DFT results

At the MACE-MPA-0 (machine-learned potential) level, GeO4Si [Cm] (ordered Cm structure with 25% unlike-atom pairs) shows a configurational energy relative to the ordered Cm structure containing 75% unlike pairs of -0.557 meV atom⁻¹.
According to PBE+SOC, AuZn [R-3m] has a calculated energy gap of 0.00 eV. Experiment gives AuZn (CsCl type, Pm-3m) a band gap of 0 eV (a metal, no gap).